{"compound": "Nb2PtSi2", "space_group": "Immm, #71", "method": "MACE-MPA-0 (machine-learned potential)", "remark": "without LO-TO splitting", "highest-frequency Γ mode without LO–TO splitting [1/cm]": 437}
{"compound": "Cs2K2Mg4Bi3Sb", "space_group": "I4mm", "method": "DFT (PBEsol)", "remark": "without LO-TO splitting", "highest-frequency Γ mode without LO–TO splitting [1/cm]": 253}
{"compound": "Al3P2As", "space_group": "I-4m2, #119", "system": "+1% biaxial strain parallel to (001)", "method": "DFT (PBEsol)", "remark": "without LO-TO splitting", "highest-frequency Γ mode without LO–TO splitting [1/cm]": 429}
{"compound": "Rb3CuI2", "space_group": "Immm, #71", "system": "+1.5% biaxial strain parallel to (001), zero out-of-plane strain", "method": "SG4", "remark": "without LO-TO splitting", "highest-frequency Γ mode without LO–TO splitting [1/cm]": 71}
{"compound": "BaGaBi", "space_group": "P3m1, #156", "method": "PET-OMAD-S (machine-learned potential)", "remark": "without LO-TO splitting", "highest-frequency Γ mode without LO–TO splitting [1/cm]": 145}
{"compound": "BaCaF2", "space_group": "R-3m, #166", "system": "+0.8% [11-20] uniaxial strain", "method": "DFT (PBEsol)", "remark": "without LO-TO splitting", "highest-frequency Γ mode without LO–TO splitting [1/cm]": 310}
{"compound": "Zn2GaBiO6", "space_group": "R3", "method": "DFT (PBEsol)", "remark": "without LO-TO splitting", "highest-frequency Γ mode without LO–TO splitting [1/cm]": 609}
{"compound": "K2TeO3", "space_group": "Cc", "method": "DFT (r2SCAN)", "remark": "without LO-TO splitting", "highest-frequency Γ mode without LO–TO splitting [1/cm]": 732}
{"compound": "B4PAs2Sb", "space_group": "R3m, #160", "system": "-0.5% biaxial strain parallel to (11-20)", "method": "GFN1-xTB (tight binding)", "remark": "without LO-TO splitting", "highest-frequency Γ mode without LO–TO splitting [1/cm]": 781}
{"compound": "TiPtS2Se2", "space_group": "C2/m, #12", "method": "rVV10", "remark": "without LO-TO splitting", "highest-frequency Γ mode without LO–TO splitting [1/cm]": 309}
{"compound": "Ni5Ag", "space_group": "P4/mmm, #123", "system": "in the unit cell of Ni5Cu", "method": "EAM (force field)", "remark": "without LO-TO splitting", "highest-frequency Γ mode without LO–TO splitting [1/cm]": 343}
{"compound": "NbRu2Pt", "space_group": "P4/mmm", "system": "+2.25% shear strain between [100] and [001]", "method": "DFT (PBEsol)", "remark": "without LO-TO splitting", "highest-frequency Γ mode without LO–TO splitting [1/cm]": 219}
{"compound": "fluorite-type PtSn2", "space_group": "Fm-3m, #225", "system": "+2% biaxial strain parallel to (111), zero out-of-plane strain", "method": "DFT (r2SCAN)", "remark": "without LO-TO splitting", "highest-frequency Γ mode without LO–TO splitting [1/cm]": 133}
{"compound": "MgZn2Te3", "space_group": "Cmc21, #36", "method": "DFT (r2SCAN)", "remark": "without LO-TO splitting", "highest-frequency Γ mode without LO–TO splitting [1/cm]": 250}
{"compound": "B3N2P", "space_group": "I-4m2, #119", "system": "+4.5% [100] uniaxial strain", "method": "PET-OMat-S (machine-learned potential)", "remark": "without LO-TO splitting", "highest-frequency Γ mode without LO–TO splitting [1/cm]": 965}
{"compound": "ZrOHI", "space_group": "R-3m, #166", "system": "8 GPa", "method": "PET-OMAD-S+D3(BJ) (machine-learned potential)", "remark": "without LO-TO splitting", "highest-frequency Γ mode without LO–TO splitting [1/cm]": 1382}